Computed values

wurtzite AlN (P6_3mc, hexagonal), Ga–Hf defect pair (GaAl–HfAl), charge 0, spin 1/2, about C1 symmetry, nucleus: Al with 4 N at 1.87 to 1.89 Å, 3.27 Å from the atom with the most spin by DD-PBE0 on HSE06 geometries => ²⁷Al CQ 1.34 MHz, spin density integrated over the atom's Voronoi cell 0.009 electrons
θ-Al2O3 (C2/m), interstitial H next to interstitial H, charge +1, spin 1/2, about C1 symmetry, nucleus: Al with 6 O at 1.85 to 2.01 Å, 3.99 Å from the atom with the most spin by hybrid DFT (HSE06) (remark: this charge is never the stable one) => ²⁷Al CQ 3.21 MHz, EFG asymmetry parameter η 0.39, spin density integrated over the atom's Voronoi cell 0.005 electrons, s contribution to the site's PAW-sphere spin magnetisation 0.002 electrons, p-orbital spin population in the atom's PAW sphere 0.002 electrons, d-orbital spin population in the atom's PAW sphere 0.001 electrons